## hexagonal La2O3 (space group P-3m1), Sr on La's site next to interstitial H, charge 0, C1 symmetry, local vibrational mode: the 2nd highest of 3, a bend or wag of H across its bond to O
r2SCAN results
fractional contribution of the defect's hydrogen atom to the kinetic energy of the mode: 0.99
vibration angle of the defect's H atom with respect to the c-axis: 86 °

## alpha-GaN, Si-Mn pair (Si_Ga–Mn_Ga), charge +1, Cs symmetry, local vibrational mode: the 7th highest of 8, in a phonon gap
r2SCAN results
fractional contribution of the defect's silicon atom to the kinetic energy of the mode: 0.40
fractional contribution to the kinetic energy of the mode from one nitrogen atom located 1.75 Å from the defect silicon: 0.11
fraction of the mode's kinetic energy on a nearby Mn atom: 0.07
KE(N)/KE(mode) for N at 1.78 Å from defect Si (higher ratio of 2 such atoms): 0.07
KE(N)/KE(mode) for N at 1.78 Å from defect Si (lower ratio of 2 such atoms): 0.06
fractional contribution to the kinetic energy of the mode from one nitrogen atom located 1.79 Å from the defect silicon: 0.05